Simulation summary

1. CsMnS4V in I-4: DFT (r2SCAN) D_calc 3.04 g cm⁻³, energy above the lowest-energy combination of other phases 9 meV/atom, E_coh 4.08 eV atom⁻¹